Computed values

## Bi₂IInS₄ (C2/m), (010)-oriented surface, 7.9 Å film
HISS+SOC results
conduction band minimum below the vacuum level: 4.25 eV

## barium lanthanum cobalt oxide (Ba₂La₂Co₄O₁₁) (Pmmm)
r2SCAN results
density of states N(E) averaged over approximately EF ± 0.4 eV: 0.400 states/eV per atom
spin polarisation of the electronic states near the Fermi level: -51.14 %
largest atomic spin magnetic moment: 2.400 μ_B

## intermetallic NiCuAl₂ (Fm3̄m), (110)-oriented surface, 6.2 Å film
HSE06 results
density of states N(E) averaged over approximately EF ± 0.2 eV: 0.290 states/eV per atom

## intermetallic Ag₄Al₃ (Cm), (010)-oriented surface, 4.4 Å film
HISS results
electron work function: 4.46 eV

## Cl₄HNa₅ (I4/mmm), (100)-oriented surface, 5.9 Å film
PBEsol results
surface formation energy: 0.36 J/m2

## titanium tin platinum selenide (Ti₂SnPtSe₈) (C2/m), 2D form, 1 layer
rVV10 results
ionization energy: 5.47 eV

## Bi8Se5STe6 (Pm)
PET-MAD-S 1.6+D3(BJ) (machine-learned potential) results
bulk modulus: 34 GPa

## barium iridium platinum germanide (Ba₂IrPt₃Ge₄) (P4̄m2)
r2SCAN+SOC results
density of states N(E) averaged over approximately EF ± 0.4 eV: 0.514 states/eV per atom